Within r2SCAN, FeNi₅Al₆ in Cmmm is found to have a net magnetic moment of 0.14 μB per atom.